Simulation summary

| formula | space group | system | method | result |
|---|---|---|---|---|
| Ba<sub>3</sub>CuFe<sub>2</sub>O<sub>8</sub> | Pmmm, no. 47 | fixed Sr<sub>3</sub>Fe<sub>2</sub>CuO<sub>8</sub> cell | r2SCAN | mean nearest-neighbor separation 2.070 Å; mean first-shell distance ⟨R⟩ for the Ba site 2.705 Å |
| Pd<sub>3</sub>Pt<sub>3</sub>Ru<sub>2</sub> | C222, no. 21 | - | PBEsol | DOS near E<sub>F</sub> (about ±0.2 eV) 1.341 states/eV per atom; G<sub>VRH</sub> 114.7 GPa; aggregate Young's modulus Y (VRH) 301.9 GPa; polycrystalline Poisson's ratio ν (Hill average) 0.316; v<sub>L</sub> (polycrystal) 5.163 km/s; speed of sound (shear waves, polycrystal) 2.677 km/s |